Relaxed structures from a DFT study of V on Si's site at the Si core of the Lomer edge dislocation in SiC (F-43m)

They can include metastable forms and reference structures, such as a clean host or a free molecule. Learned potentials proposed many of the starting structures, and made any amorphous part.

The defect in the dipole's cell (C280Si279V, net moment 1 μB), relaxed in r2SCAN:
560
Lattice="15.3561 -15.482 -1.5404 15.3562 15.482 1.5401 0 0 12.3218" pbc="T T T"
Si 15.314 -13.821 0
C 13.916 -12.653 0
C 16.969 -12.725 -0.001
Si 15.748 -9.397 0
Si 18.828 -9.442 -0.001
Si 12.738 -9.319 -0.001
Si 9.729 -9.207 0
C 20.432 -8.352 0
C 14.277 -8.264 0
C 17.314 -8.304 0
C 8.188 -8.192 -0.001
C 11.27 -8.206 -0.001
Si 6.642 -5.164 0.014
Si 9.74 -5.169 0.018
Si 12.738 -5.072 0.003
Si 15.733 -4.989 0.001
Si 18.821 -4.948 0
Si 21.966 -4.879 0
Si 25.121 -4.879 0
C 5.178 -4.057 0.004
C 11.201 -4.058 0.006
C 14.167 -3.907 0.001
C 17.216 -3.86 0
C 20.34 -3.79 0
C 26.748 -3.791 0
C 23.544 -3.692 0
Si 7.047 -1.039 0.005
Si 9.328 -1.031 0.012
Si 4.178 -0.679 -0.001
Si 12.196 -0.678 0.002
Si 1.125 -0.584 0
Si 15.249 -0.583 0
Si 18.355 -0.516 0
Si 28.733 -0.516 0
Si 21.55 -0.365 0
Si 25.537 -0.365 0
C 8.195 -4.216 0.116
C 15.067 -14.906 1.54
Si 14.074 -11.565 1.54
Si 17.123 -11.632 1.54
C 18.76 -10.56 1.539
C 15.665 -10.49 1.54
C 12.678 -10.375 1.54
Si 8.188 -7.185 1.543
Si 11.279 -7.194 1.546
Si 14.289 -7.197 1.541
Si 17.326 -7.193 1.54
Si 20.435 -7.203 1.54
Si 23.544 -7.207 1.54
C 6.636 -6.186 1.549
C 12.78 -6.12 1.542
C 15.789 -6.082 1.541
C 18.867 -6.075 1.54
C 21.988 -6.035 1.54
Si 5.251 -3.014 1.544
Si 11.124 -3.013 1.545
Si 14.041 -2.821 1.541
Si 17.096 -2.759 1.541
Si 20.256 -2.666 1.54
Si 26.832 -2.667 1.54
Si 23.544 -2.537 1.54
C 6.769 -2.042 1.548
C 3.929 -1.758 1.54
C 12.446 -1.758 1.542
C 15.465 -1.67 1.541
C 18.559 -1.612 1.54
C 28.529 -1.612 1.54
C 21.771 -1.48 1.54
C 25.317 -1.48 1.54
Si 6.235 1.436 1.54
Si 10.142 1.44 1.544
Si 3.048 1.597 1.539
Si 13.327 1.598 1.541
Si 16.417 1.661 1.54
Si 19.439 1.757 1.54
Si 27.649 1.758 1.54
Si 22.255 2.085 1.54
Si 24.833 2.085 1.54
C 8.188 2.412 1.541
C 4.78 2.656 1.539
C 11.597 2.658 1.542
C 14.763 2.757 1.541
C 17.815 2.829 1.54
C 20.701 3.047 1.54
C 26.386 3.047 1.54
C 23.544 3.322 1.54
Si 6.622 5.946 1.54
Si 9.753 5.946 1.54
Si 12.903 6.04 1.54
Si 15.984 6.085 1.54
Si 18.994 6.163 1.539
Si 22.003 6.275 1.54
C 8.188 7.111 1.54
C 11.299 7.13 1.54
C 14.418 7.178 1.54
C 17.455 7.218 1.54
C 20.461 7.276 1.539
Si 18.995 10.41 1.542
Si 12.911 10.534 1.54
Si 15.999 10.493 1.54
C 14.516 11.622 1.54
C 17.566 11.575 1.54
C 9.743 -6.189 1.552
Si 8.188 -3.162 1.584
C 9.606 -2.041 1.551
Si 15.314 -13.821 3.08
C 13.916 -12.653 3.08
C 16.968 -12.724 3.08
Si 15.749 -9.398 3.081
Si 18.828 -9.442 3.08
Si 12.741 -9.324 3.082
Si 9.73 -9.21 3.081
C 20.432 -8.352 3.08
C 14.278 -8.266 3.081
C 17.314 -8.304 3.08
C 8.188 -8.199 3.082
C 11.274 -8.214 3.084
Si 6.649 -5.163 3.085
Si 9.727 -5.164 3.087
Si 12.735 -5.072 3.082
Si 15.732 -4.989 3.081
Si 18.821 -4.948 3.081
Si 21.966 -4.879 3.08
Si 25.121 -4.879 3.081
C 8.188 -4.178 3.103
C 5.179 -4.059 3.082
C 11.196 -4.059 3.083
C 14.164 -3.906 3.081
C 17.215 -3.86 3.081
C 20.339 -3.791 3.081
C 26.748 -3.791 3.081
C 23.544 -3.692 3.081
Si 7.037 -1.03 3.084
Si 9.338 -1.03 3.086
Si 4.177 -0.676 3.08
Si 12.198 -0.675 3.082
Si 1.125 -0.583 3.08
Si 15.25 -0.583 3.081
Si 18.355 -0.516 3.081
Si 28.733 -0.516 3.08
Si 21.55 -0.365 3.08
Si 25.537 -0.365 3.08
C 5.895 0.383 3.081
C 10.48 0.383 3.084
C 2.798 0.516 3.08
C 13.577 0.516 3.081
C 16.664 0.575 3.081
C 19.761 0.672 3.08
C 27.327 0.672 3.08
C 22.725 1.068 3.08
C 24.362 1.068 3.08
Si 8.187 3.58 3.081
Si 4.907 3.763 3.079
Si 11.469 3.764 3.081
Si 14.608 3.85 3.081
Si 17.657 3.917 3.08
Si 20.609 4.099 3.08
Si 26.479 4.099 3.08
Si 23.544 4.287 3.08
C 6.596 4.785 3.08
C 9.779 4.785 3.081
C 12.972 4.923 3.081
C 16.067 4.992 3.08
C 19.054 5.107 3.079
C 22.013 5.269 3.079
C 25.074 5.269 3.08
Si 11.296 8.279 3.081
Si 14.406 8.289 3.081
Si 17.443 8.285 3.081
Si 20.455 8.29 3.084
C 9.743 9.447 3.081
C 12.864 9.407 3.081
C 15.943 9.399 3.081
C 18.953 9.363 3.081
Si 14.635 12.723 3.081
Si 17.691 12.661 3.08
C 16.267 13.811 3.08
C 15.067 -14.906 4.621
Si 14.075 -11.566 4.621
Si 17.124 -11.632 4.621
C 18.759 -10.559 4.62
C 15.665 -10.49 4.621
C 12.679 -10.378 4.621
Si 8.187 -7.187 4.621
Si 11.275 -7.191 4.621
Si 14.288 -7.197 4.621
Si 17.325 -7.193 4.621
Si 20.435 -7.203 4.621
Si 23.544 -7.207 4.621
C 6.639 -6.183 4.62
C 9.736 -6.183 4.622
C 12.778 -6.119 4.621
C 15.788 -6.082 4.621
C 18.867 -6.075 4.621
C 21.988 -6.035 4.621
Si 8.187 -3.167 4.621
Si 5.252 -3.014 4.62
Si 11.123 -3.014 4.622
Si 14.04 -2.821 4.621
Si 17.096 -2.758 4.621
Si 20.256 -2.666 4.621
Si 26.832 -2.666 4.621
Si 23.544 -2.537 4.621
C 6.77 -2.043 4.62
C 9.604 -2.042 4.622
C 3.929 -1.758 4.62
C 12.445 -1.757 4.622
C 15.464 -1.67 4.621
C 18.559 -1.612 4.621
C 28.528 -1.612 4.621
C 21.771 -1.48 4.621
C 25.316 -1.48 4.621
Si 6.232 1.441 4.62
Si 10.143 1.441 4.622
Si 3.047 1.599 4.62
Si 13.328 1.599 4.621
Si 16.417 1.661 4.621
Si 19.438 1.757 4.62
Si 27.649 1.758 4.62
Si 22.255 2.085 4.62
Si 24.833 2.085 4.62
C 8.187 2.413 4.621
C 4.778 2.659 4.62
C 11.597 2.659 4.622
C 14.763 2.757 4.621
C 17.815 2.829 4.62
C 20.701 3.047 4.62
C 26.387 3.047 4.62
C 23.544 3.322 4.62
Si 6.622 5.946 4.621
Si 9.753 5.946 4.621
Si 12.903 6.04 4.621
Si 15.983 6.084 4.621
Si 18.991 6.159 4.621
Si 22.001 6.272 4.621
C 8.188 7.112 4.621
C 11.299 7.13 4.621
C 14.417 7.178 4.621
C 17.454 7.216 4.621
C 20.458 7.269 4.622
Si 18.997 10.41 4.621
Si 12.911 10.534 4.621
Si 16 10.493 4.621
C 14.517 11.622 4.621
C 17.567 11.575 4.621
C 8.186 -4.178 6.139
Si 15.314 -13.821 6.161
C 13.916 -12.653 6.162
C 16.969 -12.725 6.161
Si 15.748 -9.398 6.161
Si 18.828 -9.442 6.161
Si 12.74 -9.323 6.161
Si 9.73 -9.21 6.161
C 20.432 -8.352 6.161
C 14.277 -8.266 6.161
C 17.314 -8.304 6.161
C 8.187 -8.199 6.16
C 11.273 -8.213 6.16
Si 6.648 -5.164 6.155
Si 9.725 -5.163 6.156
Si 12.734 -5.072 6.161
Si 15.731 -4.989 6.161
Si 18.82 -4.948 6.161
Si 21.966 -4.879 6.161
Si 25.121 -4.879 6.161
C 5.178 -4.059 6.159
C 11.196 -4.059 6.16
C 14.164 -3.906 6.161
C 17.215 -3.86 6.161
C 20.339 -3.79 6.161
C 26.748 -3.791 6.161
C 23.544 -3.692 6.161
Si 7.036 -1.03 6.155
Si 9.338 -1.03 6.158
Si 4.176 -0.675 6.16
Si 12.198 -0.675 6.162
Si 1.125 -0.583 6.161
Si 15.25 -0.583 6.161
Si 18.355 -0.516 6.161
Si 28.733 -0.516 6.161
Si 21.55 -0.365 6.161
Si 25.537 -0.365 6.161
C 5.894 0.384 6.158
C 10.48 0.383 6.16
C 2.798 0.516 6.16
C 13.577 0.516 6.162
C 16.664 0.576 6.161
C 19.761 0.673 6.161
C 27.327 0.673 6.161
C 22.725 1.068 6.161
C 24.362 1.068 6.161
Si 8.187 3.58 6.161
Si 4.906 3.764 6.16
Si 11.468 3.763 6.162
Si 14.607 3.85 6.162
Si 17.656 3.915 6.161
Si 20.608 4.098 6.161
Si 26.479 4.098 6.161
Si 23.544 4.286 6.161
C 6.596 4.785 6.161
C 9.779 4.785 6.161
C 12.971 4.922 6.162
C 16.066 4.992 6.161
C 19.052 5.104 6.16
C 22.013 5.267 6.161
C 25.075 5.267 6.161
Si 11.296 8.279 6.161
Si 14.406 8.289 6.161
Si 17.443 8.285 6.161
Si 20.456 8.291 6.16
C 9.743 9.447 6.161
C 12.864 9.407 6.161
C 15.943 9.399 6.161
C 18.953 9.362 6.16
Si 14.635 12.724 6.161
Si 17.691 12.661 6.161
C 16.267 13.812 6.161
C 15.067 -14.907 7.701
Si 14.074 -11.565 7.702
Si 17.123 -11.632 7.701
C 18.76 -10.56 7.701
C 15.664 -10.49 7.701
C 12.678 -10.375 7.702
Si 8.186 -7.185 7.698
Si 11.276 -7.192 7.698
Si 14.288 -7.196 7.701
Si 17.325 -7.192 7.701
Si 20.435 -7.203 7.701
Si 23.543 -7.207 7.701
C 6.632 -6.189 7.689
C 9.739 -6.186 7.693
C 12.778 -6.119 7.701
C 15.788 -6.082 7.701
C 18.867 -6.075 7.701
C 21.988 -6.035 7.701
Si 8.187 -3.162 7.657
Si 5.251 -3.014 7.696
Si 11.123 -3.014 7.698
Si 14.04 -2.821 7.701
Si 17.096 -2.758 7.701
Si 20.256 -2.666 7.701
Si 26.831 -2.666 7.701
Si 23.544 -2.537 7.701
C 6.769 -2.041 7.691
C 9.605 -2.042 7.694
C 3.929 -1.758 7.7
C 12.446 -1.758 7.702
C 15.464 -1.67 7.701
C 18.559 -1.612 7.701
C 28.528 -1.612 7.701
C 21.771 -1.48 7.701
C 25.316 -1.48 7.701
Si 6.234 1.44 7.698
Si 10.14 1.436 7.701
Si 3.048 1.598 7.701
Si 13.327 1.597 7.702
Si 16.417 1.661 7.702
Si 19.438 1.757 7.702
Si 27.649 1.758 7.701
Si 22.255 2.085 7.701
Si 24.832 2.085 7.702
C 8.187 2.411 7.7
C 4.779 2.658 7.7
C 11.595 2.656 7.703
C 14.762 2.757 7.702
C 17.815 2.829 7.702
C 20.701 3.047 7.702
C 26.387 3.047 7.702
C 23.544 3.322 7.702
Si 6.622 5.946 7.701
Si 9.753 5.946 7.702
Si 12.903 6.04 7.702
Si 15.982 6.084 7.701
Si 18.99 6.158 7.7
Si 22.001 6.272 7.701
C 8.187 7.111 7.701
C 11.299 7.129 7.702
C 14.417 7.177 7.702
C 17.453 7.216 7.701
C 20.457 7.268 7.698
Si 18.996 10.41 7.7
Si 12.911 10.534 7.701
Si 15.999 10.493 7.701
C 14.516 11.622 7.701
C 17.567 11.575 7.7
C 8.18 -4.216 9.126
Si 15.314 -13.821 9.241
C 13.916 -12.653 9.242
C 16.969 -12.725 9.241
Si 15.748 -9.397 9.241
Si 18.828 -9.442 9.241
Si 12.737 -9.319 9.242
Si 9.728 -9.206 9.242
C 20.432 -8.353 9.241
C 14.276 -8.264 9.242
C 17.314 -8.304 9.241
C 8.187 -8.192 9.243
C 11.27 -8.206 9.243
Si 6.635 -5.169 9.224
Si 9.732 -5.163 9.228
Si 12.736 -5.071 9.24
Si 15.732 -4.989 9.241
Si 18.821 -4.948 9.241
Si 21.966 -4.879 9.241
Si 25.121 -4.879 9.241
C 5.174 -4.058 9.236
C 11.197 -4.057 9.238
C 14.165 -3.906 9.242
C 17.215 -3.86 9.241
C 20.339 -3.791 9.241
C 26.748 -3.791 9.241
C 23.544 -3.692 9.241
Si 7.047 -1.032 9.23
Si 9.328 -1.039 9.237
Si 4.179 -0.678 9.24
Si 12.197 -0.679 9.243
Si 1.126 -0.583 9.241
Si 15.25 -0.584 9.242
Si 18.355 -0.516 9.242
Si 28.733 -0.516 9.241
Si 21.55 -0.365 9.242
Si 25.537 -0.365 9.241
C 5.896 0.38 9.235
C 10.478 0.374 9.241
C 2.8 0.514 9.241
C 13.575 0.514 9.242
C 16.664 0.575 9.242
C 19.761 0.672 9.242
C 27.327 0.672 9.242
C 22.725 1.068 9.242
C 24.362 1.068 9.242
Si 8.187 3.578 9.242
Si 4.907 3.762 9.241
Si 11.467 3.761 9.243
Si 14.607 3.85 9.242
Si 17.657 3.917 9.242
Si 20.608 4.099 9.242
Si 26.478 4.099 9.242
Si 23.544 4.287 9.242
C 6.596 4.784 9.241
C 9.778 4.783 9.242
C 12.971 4.921 9.242
C 16.066 4.992 9.242
C 19.053 5.107 9.242
C 22.013 5.269 9.242
C 25.074 5.269 9.243
Si 11.296 8.279 9.242
Si 14.405 8.289 9.241
Si 17.442 8.285 9.24
Si 20.452 8.288 9.236
C 9.743 9.447 9.242
C 12.864 9.407 9.242
C 15.942 9.399 9.241
C 18.951 9.362 9.239
Si 14.635 12.724 9.241
Si 17.69 12.661 9.241
C 16.266 13.812 9.241
C 15.067 -14.907 10.781
Si 14.074 -11.565 10.782
Si 17.123 -11.632 10.781
C 18.76 -10.56 10.781
C 15.664 -10.49 10.781
C 12.677 -10.375 10.782
Si 8.187 -7.178 10.782
Si 11.272 -7.183 10.782
Si 14.287 -7.196 10.782
Si 17.325 -7.192 10.781
Si 20.435 -7.203 10.781
Si 23.544 -7.207 10.782
C 6.645 -6.164 10.781
C 9.73 -6.164 10.782
C 12.777 -6.116 10.782
C 15.788 -6.082 10.782
C 18.867 -6.075 10.782
C 21.988 -6.035 10.781
V 8.187 -3.275 10.782
Si 5.252 -3.022 10.781
Si 11.122 -3.021 10.783
Si 14.043 -2.823 10.783
Si 17.097 -2.759 10.782
Si 20.256 -2.666 10.782
Si 26.831 -2.667 10.782
Si 23.544 -2.537 10.782
C 6.751 -2.017 10.772
C 9.624 -2.016 10.791
C 3.926 -1.762 10.78
C 12.449 -1.762 10.784
C 15.466 -1.671 10.782
C 18.56 -1.612 10.782
C 28.528 -1.612 10.782
C 21.771 -1.48 10.782
C 25.316 -1.48 10.782
Si 6.234 1.432 10.78
Si 10.141 1.432 10.784
Si 3.048 1.597 10.781
Si 13.327 1.597 10.782
Si 16.417 1.661 10.782
Si 19.438 1.758 10.782
Si 27.649 1.758 10.782
Si 22.255 2.085 10.782
Si 24.832 2.085 10.782
C 8.187 2.409 10.782
C 4.78 2.655 10.781
C 11.595 2.655 10.782
C 14.762 2.757 10.782
C 17.815 2.829 10.782
C 20.701 3.047 10.782
C 26.386 3.047 10.782
C 23.544 3.321 10.782
Si 6.622 5.946 10.782
Si 9.753 5.946 10.782
Si 12.903 6.04 10.782
Si 15.983 6.085 10.782
Si 18.993 6.162 10.783
Si 22.002 6.275 10.782
C 8.187 7.111 10.782
C 11.299 7.129 10.782
C 14.417 7.177 10.782
C 17.454 7.217 10.782
C 20.461 7.276 10.783
Si 18.992 10.41 10.779
Si 12.91 10.534 10.782
Si 15.998 10.493 10.781
C 14.515 11.622 10.782
C 17.564 11.575 10.78
C 5.897 0.374 12.322
C 10.479 0.38 12.329
C 2.8 0.514 12.321
C 13.575 0.514 12.323
C 16.664 0.575 12.322
C 19.761 0.672 12.322
C 27.327 0.672 12.322
C 22.725 1.068 12.322
C 24.362 1.067 12.322
Si 8.188 3.578 12.322
Si 4.907 3.761 12.321
Si 11.468 3.762 12.322
Si 14.608 3.85 12.322
Si 17.657 3.917 12.322
Si 20.609 4.099 12.322
Si 26.478 4.099 12.322
Si 23.544 4.287 12.322
C 6.596 4.784 12.322
C 9.779 4.784 12.322
C 12.971 4.922 12.322
C 16.067 4.992 12.322
C 19.054 5.107 12.322
C 22.013 5.269 12.322
C 25.074 5.27 12.322
Si 11.296 8.279 12.322
Si 14.406 8.289 12.322
Si 17.444 8.286 12.322
Si 20.459 8.299 12.322
C 9.743 9.447 12.322
C 12.864 9.407 12.322
C 15.943 9.4 12.322
C 18.953 9.366 12.321
Si 14.634 12.723 12.322
Si 17.688 12.659 12.321
C 16.265 13.811 12.322
